TaPd [P4/nmm] | the bands' velocities (r²SCAN, with PBEsol's spin-orbit correction) | plasma frequency ωp (r²SCAN, with any spin-orbit correction) 4.84 eV
K3Sr2SbO6 [C2/m] | r2SCAN | calculated smallest valence-to-conduction band separation at the same k-point 3.00 eV
CuMg2GaSe4 [I-42m], temperature: 300, mass of: Se, mass: 32.1 | Boltzmann equation in r²SCAN, with Se's mass set to 32.1 | directionally averaged κL at 300 K from the r2SCAN phonon BTE with one element's mass altered 5.51 W/(m·K) | phonon thermal conductivity κph in the highest-κ direction at 300 K, from the Boltzmann equation with r2SCAN and a modified mass for one element 5.73 W/(m·K) | r2SCAN BTE phonon thermal conductivity κph in the direction of poorest heat conduction at 300 K, with one element assigned a different mass 5.08 W/(m·K) | ratio of κph along the most conductive direction to that along the least conductive at 300 K with one element assigned a different mass (Boltzmann transport, r²SCAN meta-GGA) 1.13 | isotopically pure average lattice thermal conductivity at 300 K (r2SCAN, BTE, one element's mass changed) 5.58 W/(m·K) | average phonon linewidth-to-frequency ratio at 300 K from the r2SCAN Boltzmann transport equation with the mass of one element modified 2.23 %
ScIn3S6 [R3] | Boltzmann equation in r²SCAN | relative coherence contribution to the lattice thermal conductivity at 300 K (BTE, r2SCAN) 9.00 % | κph anisotropy ratio (max/min, 300 K, r2SCAN-BTE) 1.19 | lattice thermal conductivity along the least conductive direction at 300 K (BTE, r2SCAN) 2.61 W/(m·K) | mean phonon Γ/ω at 300 K (r2SCAN BTE) 3.00 % | r2SCAN direction-averaged lattice thermal conductivity κL at 300 K 2.77 W/(m·K)
Ti5MnSb2 [I4/mcm] | r2SCAN | mean imaginary relative permittivity ε″ due to interband transitions in the 800–2500 nm range 32.9 | volume-normalized absorption cross-section of a small spherical particle in water, averaged over λ = 700–1350 nm 5.0 μm² per μm³ | volume-normalized absorption cross-section of a small spherical particle in water, averaged over λ = 400–700 nm 13.8 μm² per μm³
HfTiN [P3m1], (01-13) surface plane | PBEsol | E_surf 2.30 J/m2
BaAu2SnS4 [C2221] | HSE06 | calculated smallest valence-to-conduction band separation at the same k-point 1.82 eV
Ca3YZn4 [P4/mmm], compare: mixture | LDA | calculated LDA band gap 0.00 eV
AlSiP [R3m] | HSE06 with spin-orbit coupling | electron density-of-states effective mass on the n side 1.63 m_0 | calculated Eg^dir − Eg 0.84 eV
ScAsTe [Pnma], (101) surface plane | r²SCAN+D4 | E_surf 0.67 J/m2
ZrGe2O6 [P42/mnm], temperature: 900, bands: hse06, carriers: holes, doping: 19 | AMSET without the carriers' screening of phonons (r²SCAN's bands fitted to HSE06's, with spin-orbit coupling) | hole mobility at 900 K (AMSET) 1 cm2/V·s | hole mobility μh at 900 K along the second-highest-mobility axis (AMSET) 1 cm2/V·s | relative contribution of polar optical phonons to hole scattering in the pure crystal at 900 K 100 % | polar optical phonon scattering rate of holes in the pure crystal at 900 K 909.1 per ps | μh (p = 10¹⁹ cm⁻³, 900 K, AMSET) 1 cm2/V·s | electrical conductivity σ computed with AMSET for 10¹⁹ cm⁻³ hole doping at 900 K 2 S/cm
chalcopyrite CuBSe2 [I-42d] | r2SCAN | ion-clamped dielectric constant (r²SCAN) 8.83
AgCu2SbTe4 [I-4] | HSEsol | average volume per atom 28.6 Å³/atom
LuInO3 [P63cm] | r²SCANh | magnetic moment per atom 0.00 μ_B/atom
Ti3B4 [Immm] | r2SCAN | average volume per atom 9.7 Å³/atom
La4Ti2SnO12 [R-3] | r2SCAN | E_form -3.39 eV atom⁻¹
Gd2Cu2As3O [P21/m], (012) surface plane | r2SCAN | E_surf 1.03 J/m2
Lu2S3 [R-3c] | r2SCAN | energy of the next band above the CBM at the same k-point, relative to the CBM 0.23 eV | closest approach in energy of the top valence band to the next lower band around the VBM 0.00 eV | mh* along the lightest direction 1.01 m_0 | highest hole effective mass in any crystal direction 1.06 m_0 | energy separation between the VBM and the opposite-spin valence band edge 0.00 eV | energy separation to the next band at the valence band maximum 0.04 eV
K2AgAu [Cmcm], (110) surface plane | r2SCAN | work function Φ 1.79 eV
Ba3ZrF10 [Cmcm], temperature: 50 | r2SCAN | c-axis lattice thermal conductivity at 50 K from the Boltzmann transport equation with r2SCAN 4.29 W/(m·K)
KSn4S8 [C2/m] | r²SCAN+rVV10 | ωp (E ∥ b) 2.80 eV | c-axis plasma frequency 1.77 eV | maximum directional plasma frequency ωp,max 2.80 eV
Ca4Au5Ge3 [P-6m2], (0001) surface plane | r2SCAN (remark: perhaps lowered by a distortion) | E_surf 0.86 J/m2
NaBiPd2F8 [I422], element: F, hole: whole | r²SCAN, with a whole hole | position of the first maximum in the first derivative of the full-core-hole F K-edge XAS spectrum 683.6 eV | photon energy of the first F K-edge NEXAFS peak (FCH) 684.0 eV | X-ray absorption cross section at the first maximum of the fluorine K edge in the full-core-hole approximation 0.329 Mb | position of the fluorine K-edge absorption maximum in the full core-hole (FCH) approximation 691.7 eV
SrPtAs [P213], (201) surface plane | r²SCAN+rVV10 | work function Φ 3.49 eV